Simulation summary

Task: estimate the r2SCAN ΔSCF on r2SCAN+rVV10 geometries result for a C atom (bonded to H, C and N; one of 2 alike) of intact adsorbed imidazole on F-terminated amorphous SiO2 (4.1 F nm⁻²) (coverage 0.69 × 10¹⁴ cm⁻²) (remark: not checked against measurements; one small patch, and a learned potential made the glass; the surface is metastable, as it has a lower form).
Answer: core-level C 1s binding-energy shift (relative to C bonded to H, C and N in gaseous imidazole, a mean over 2 such atoms) 1.13 eV, initial-state part of the C 1s shift (relative to C bonded to H, C and N in gaseous imidazole, a mean over 2 such atoms) 2.05 eV and final-state (screening) part of the C 1s shift (relative to C bonded to H, C and N in gaseous imidazole, a mean over 2 such atoms) -0.92 eV